First-principles data

Formula; Case; Theory; Remark; Result
amorphous InGaZnO_x (In/Ga/Zn molar ratio 2/1/2); "Zn atom (bonded to 4 O; 3.78 Å from the defect) at an O vacancy (charge 0; the missing O was bonded to 2 Ga and 1 Zn; nearest metals Ga at 1.4 Å, Ga at 1.7 Å, Zn at 2.0 Å, Zn at 3.0 Å and In at 3.2 Å)"; LAK on r²SCAN geometries; "such values missed their lab check; a learned potential made the glass"; ⁶⁷Zn quadrupole coupling constant (C_Q) 16.1 MHz
In-Zn-O in the amorphous phase (In:Zn at. ratio 5:1); "Zn atom (bonded to 5 O; 3.78 Å from the defect) at interstitial H (charge +1; as a hydroxyl; nearest metals In at 2.4 Å, Zn at 2.5 Å, In at 2.6 Å, Zn at 2.9 Å and In at 3.2 Å)"; r²SCAN; "such values missed their lab check; a learned potential made the glass"; "⁶⁷Zn quadrupole coupling constant (C_Q) -17.7 MHz; asymmetry ηQ of the quadrupole coupling tensor 0.14"
fluorinated α-Al₂O₃(0001), θ(F) = 10.2 nm⁻²; reaction Al* + 3 F* + 2 HCl(g) → Al vacancy + AlFCl2(g) + 2 HF(g) at a top Al atom (originally bonded to 3 F and 3 O), with surface reconstruction, 1.37 nm² surface cell; rev-vdW-DF2//r²SCAN+rVV10; "r2SCAN+rVV10 missed its lab check on which materials etch; the starting site has a lower form; the surface has many rebuilt forms, and lower ones may exist"; overall reaction energy per removed atom 4.50 eV
amorphous Ga2O3; O atom (of those within 4 Å) whose 1s level changes most at an O vacancy (charge +2); LAK on r²SCAN geometries; "such values missed their lab check; a learned potential made the glass; some sites aren't minima in HSE06; some sites include a lasting rearrangement of the glass"; "¹⁷O NMR quadrupolar coupling magnitude abs(C_Q), averaged over 16 sites 5.32 MHz; 16-site minimum of the magnitude of C_Q = eQV_zz/h for O-17 3.38 MHz; ¹⁷O C_Q magnitude (max of 16 sites) 7.37 MHz; site-to-site variation in the absolute ¹⁷O quadrupole coupling constant C_Q (1σ, 16 sites) 1.13 MHz"
hcp Ru(0001) / 7.2 N atoms per nm² / CsCl-type RuAl(110) junction; bottom-up layer order, 15:8 surface-cell ratio, up to 2% applied strain, close-packed rows parallel; RPBE; "the same calculation in r2SCAN missed its lab check; an idealized interface; a lower structure may exist"; work of separation for the easiest cleavage plane 2.39 J/m2
alpha-quartz SiO₂; nitrogen–sodium defect pair (N_O–Naᵢ), charge +1, C1 symmetry, local vibrational mode: the 2nd highest of 2, an asymmetric Si-N-Si stretch, in a phonon gap; r²SCAN; -; "KE(defect N)/KE(mode) 0.34; modal KE fraction (nearby O, higher value of 2) 0.25; fractional contribution of a nearby oxygen atom to the kinetic energy of the mode (lesser of 2 such contributions) 0.12; fractional contribution to the mode kinetic energy from a Si neighbour 1.72 Å away from the N of the defect 0.08; fractional contribution to the mode kinetic energy from a Si neighbour 1.73 Å away from the N of the defect 0.05; inclination to the c axis of the motion of the nitrogen atom in the defect 56 degrees"
the gas-phase reaction In(CH2SiMe3)Cl2 → InCl2 + CH2SiMe3; -; a collision-limit estimate on ωB97M(2)//PBE0-D3(BJ); not checked against measurements; "log₁₀ of the upper-bound high-pressure-limit rate coefficient in s⁻¹ at 200 °C -10.7; log₁₀ of the upper-bound high-pressure-limit rate coefficient in s⁻¹ at 300 °C -5.3; log₁₀ of the upper-bound high-pressure-limit rate coefficient in s⁻¹ at 400 °C -1.5"
amorphous InGaZnO_x (In/Ga/Zn molar ratio 1/3/6); "O atom (bonded to 1 Ga and 3 Zn; 3.93 Å from the defect) at interstitial H (charge +1; as a hydroxyl; nearest metals Ga at 2.4 Å, Zn at 2.4 Å, Zn at 2.6 Å, Ga at 3.2 Å and Zn at 3.4 Å)"; r²SCAN; "not checked against measurements; a learned potential made the glass; without the cell's charged background, about 0.2 eV higher per unit of positive charge; with the core hole its sign may differ"; "O 1s binding energy shift without final-state effects, relative to the O average in the defect-free film 0.63 eV; initial-state ΔBE(O 1s) vs. the same atom without the defect 0.54 eV"
bare TiN(100); hexanethiol adsorbed, 1.16 nm² cell, gas at 10 Pa; transition-state theory on r²SCAN+rVV10; "not checked against measurements; crowded by its periodic images"; log10 of the equilibrium fractional coverage by the intact molecule at 250 °C, ignoring reactions -2.4
single In atom on freestanding pristine monolayer GaSe; adsorbed state, 64-atom supercell of the sheet; HSE06+rVV10 on r²SCAN+rVV10 geometries; -; "top filled electronic level, measured from the vacuum level on the side where the atom sits -3.71 eV; lowest unoccupied eigenvalue aligned to the electrostatic vacuum potential on the atom's side -3.19 eV"
amorphous In-Zn oxide (In:Zn = 1:3); O atom (neighbours Zn at 2.04 Å (which has 4 O), Zn at 2.04 Å (5 O), In at 2.11 Å (6 O), In at 2.21 Å (6 O)), defect-free, quenched sample 2, 1 eV broadening, energy scale calibrated to ZnO's measured peak; r²SCAN with a full core hole; "such values missed their lab check; a learned potential made the glass"; "rising-edge energy at 0.25 Mb in the O K-edge absorption spectrum 531.77 eV; center of mass of the O K-edge XAS spectrum between 528 and 548 eV 538.18 eV; 1st peak energy in O K-XANES (of 2 peaks) 533.9 eV; O K-edge photoabsorption peak location (no. 2 of 2) 538.5 eV"
Cl_Si substitutional defect at the Σ5 (310)[001] symmetric tilt GB in CoSi₂ (fluorite); 0.89 nm² per solute atom; PBEsol; not checked against measurements; E_seg,min (from a substitutional site in bulk CoSi₂, negative if bound) -2.03 eV
otherwise H-terminated Ge(001)-(2×1); reaction PH2C(CH3)3(g) → PHC(CH3)3* + H* (dissociative adsorption) at the two atoms of one dimer (bare Ge and bare Ge), 2.56 nm² surface cell; HSE06-D3(BJ)//r²SCAN+rVV10 with a ωB97M-V cluster correction; not checked against measurements; "E_ads of the unreacted molecule (negative = bound) -1.54 eV; reaction energy with the separated reactants as the zero of energy, to the product -2.01 eV"
gas-phase reaction B(nPr)Cl2 → BCl2 + nPr; -; PBE0-D3(BJ); -; "reactant B-C distance to the leaving group 1.555 Å; total Mayer-Wiberg bond order to the leaving ligand 1.02; relaxed force constant of the cleaved bond, before cleavage 385 N/m; net charge on the dissociating ligand in the undissociated reactant from Bader analysis -0.60 e; unrelaxed electronic dissociation energy 478 kJ/mol"
conversion of (acac)Al(CH₃CH(CH₂)CH₃)2* to (acac)Al(CH₃CH(CH₂)CH₃)* plus CH₃CH(CH₂)CH₃* on Al₃Sc(111) terminated by both Al and Sc atoms; acac: acetylacetonate; RPBE//rev-vdW-DF2; this method puts whole depositions too far uphill; energy of reaction with all species adsorbed separately -0.27 eV
reaction Al(dmap)(CH3)2* → Al(CH3)2* + dmap* on Al/Ni-terminated NiAl(110); dmap: 1-dimethylamino-2-propoxide; RPBE//rev-vdW-DF2; this method puts whole depositions too far uphill; energy of reaction with all species adsorbed separately 0.33 eV